r2SCAN+rVV10 gives an orthorhombic RuSb2(010)/hexagonal WSe2(0001) stack an interfacial work of separation of 0.333 J m-2, a minimum interfacial distance of 3.62 Å and an interface dipole Δ of 0.0507 eV. r2SCAN+rVV10 with HSE06 band edges predicts that P4/nmm BaHI(001) on P-3m1 SnS2(0001) has a valence-band offset (BaHI minus SnS2) of 1.17 eV and a conduction-band offset (BaHI minus SnS2) of 2.38 eV.